DFT results

MEAM (force field) run on Co5Pd3 (R3m) finished: single-crystal elastic constant C44 = 79.92 GPa, Voigt-Reuss-Hill Poisson ratio ν_VRH = 0.336, polycrystalline longitudinal sound velocity = 5.768 km/s, polycrystalline transverse sound velocity = 2.865 km/s, θ_D^el = 411.0 K
r²SCAN run on AgAlGaPt3 (Pmc2_1) finished: formation energy from the elements = -0.56 eV atom⁻¹
BLYP run on Ca2TaIr4Ga3 (C222), Si substituting for Ga (4-fold site), 1 in 9 (remark: doubtful: it includes the strain energy of another functional's geometry) finished: energy of substitution = -0.47 eV
SevenNet-0 (machine-learned potential) run on FO3ScSr2 (P4/nmm) (remark: without LO-TO splitting) finished: highest-frequency Γ mode without LO–TO splitting = 627 cm-1
MS-PBEl run on CrW (P4/nmm) finished: density of electronic states g(E) within roughly 0.2 eV on either side of the Fermi level = 0.508 states/eV per atom, avg. Fermi velocity v_F = 4.068 10⁵ m/s
HSE06 run on Y6BiAs2S3 (P-1), neutral As-on-S antisite (site 1 of 2), 36-atom cell finished: density of electronic states g(E) within roughly 0.4 eV on either side of the Fermi level = 0.272 states/eV per atom
r²SCAN run on Hf2PtS3Se3, P(Se) (site 1 of 3) in a sheet, 1 out of 9 finished: lattice parameter along the a axis = 3.640 Å, unit-cell parameter b = 18.43 Å, height difference Δz between the highest and lowest atoms = 3.347 Å, mean distance between the dopant and its 3 nearest neighbours = 2.533 Å, ΔA_atom/A_atom = -1.532 %
GGA-PBEsol run on MgPd2Zn (I4/mmm), v(Zn)^0, 32-atom supercell, elemental reference states finished: E_f = 2.03 eV
r²SCAN run on Co3Cu5Ru2 (P-6m2), Fe(Ru), with 16.7% iron finished: density of electronic states g(E) within roughly 0.4 eV on either side of the Fermi level = 0.697 states/eV per atom, electron spin polarization in an energy window around E_F = -16.88 %, total spin magnetic moment of the cell = 18.18 μ_B, largest local spin magnetic moment μ_spin = 2.886 μ_B
MACE-MPA-0 (machine-learned potential) run on Rb3As2 (C2/c) finished: lowest zone-center optical phonon frequency (negative if imaginary) = 42.57 cm-1
GGA-PBEsol run on Hf2Te6Ti, Ti(Te)^0 (next to 3 Hf) in a sheet, supercell of 27 atoms finished: density of electronic states g(E) within roughly 0.4 eV on either side of the Fermi level = 0.629 states/eV per atom
r²SCAN run on Ga3Ir4Mn (I4/mmm), Ga(Mn)^0, 32-atom supercell, elemental reference states finished: E_f = 0.37 eV
BEEF-vdW run on PRu2SiSr (I4mm) (remark: doubtful: it includes the strain energy of another functional's geometry) finished: formation energy from the elements = -0.78 eV atom⁻¹
GGA-PBEsol run on Ag4SbSe4 (C2/m) finished: cell volume per atom = 23.1 A^3/atom
HSE06 run on Ir6Mg5Ti, (001)-cut slab, ~13 Å thick ({110} of the parent cubic lattice), outermost Mg replaced by In finished: theoretical energy band gap = 0.00 eV
r2SCAN+D3(BJ)-ATM run on BaO3Ti (C222_1) finished: formation energy from the elements = -3.45 eV atom⁻¹ [experiment: BaO3Ti (P4mm): formation enthalpy -1647 kJ/mol, or -3.414 eV/atom (298 K)]
LAK run on alpha-Al3Y, Si(Al), 1 out of 18 finished: density of electronic states g(E) within roughly 0.4 eV on either side of the Fermi level = 0.254 states/eV per atom
r²SCAN run on Y2Fe3RuAs2P2 (C2) finished: cell volume per atom = 15.1 A^3/atom
rev-vdW-DF2 run on MoPt2S3Se2Te (P1) finished: formation energy from the elements = -0.36 eV atom⁻¹
HSE06 run on GeLa8S3Se4 (R-3m), v(Se)^0 (site 1 of 2), 32-atom supercell, elemental reference states (remark: doubtful: it includes the strain energy of another functional's geometry) finished: E_f = 4.37 eV
r²SCAN run on BBe4 (P4/nmm), (100)-oriented surface, 8.3 Å slab finished: work function Φ = 4.90 eV
r2SCAN-L run on CdMg2Se5Zn2 (I-4m2), (100)-oriented surface, 8.2 Å slab (remark: doubtful: it includes the strain energy of another functional's geometry) finished: surface formation energy = 0.42 J m-2
HISS run on Pb7S2Se2Te3 (C2/m) finished: theoretical largest eigenvalue gap in the neighborhood of the Fermi level = 1.044 eV, theoretical highest occupied to lowest unoccupied eigenvalue gap = 1.044 eV
optB86b-vdW run on Zr2Nb3Fe (R-3m), Ta substituting for Nb, 1 in 12 finished: density of electronic states g(E) within roughly 0.4 eV on either side of the Fermi level = 0.936 states/eV per atom
MACE-MPA-0+D3(BJ) (machine-learned potential) run on Al2Ga3In2Sb7 (Imm2), In(Al)^0 (site 2 of 2), 28-atom supercell, elemental reference states finished: E_f = 0.12 eV
r²SCAN run on WCr4Ga (F-43m), Cd substituting for Ga, 1 in 4 finished: lattice parameter along the a axis = 6.744 Å, mean distance between the dopant and its 16 nearest neighbours = 2.845 Å, per-atom volume change ΔV/V_0 = 1.258 %
GGA-PBEsol run on RhY6Zn5 (C2/m), Au(Zn) (next to 8 Y and 6 Zn), 1 out of 15 finished: energy of substitution = -0.99 eV
HSE06 run on Br2HK (P6_3/mmc), (11-20)-oriented surface, 12.8 Å slab finished: theoretical minimum direct energy gap = 5.496 eV
LDA run on Ag5Pt7 (C2/m), (001)-oriented surface, 6.9 Å slab finished: density of electronic states g(E) within roughly 0.2 eV on either side of the Fermi level = 0.826 states/eV per atom
r²SCAN run on AlFeMnMoV (R3m), Va(Mn)^0, supercell of 35 atoms finished: avg. 1NN radial relaxation around the defect (+ outward, − inward) = -0.054 Å, largest atomic shift in the host crystal = 0.086 Å
HSE06 run on GeRb2Zn (Cmcm), v(Zn)^0, supercell of 32 atoms finished: theoretical highest occupied to lowest unoccupied eigenvalue gap = 0.000 eV
LDA run on TaWS2Se2 (R3m) (remark: doubtful: it includes the strain energy of another functional's geometry) finished: formation energy from the elements = -0.98 eV atom⁻¹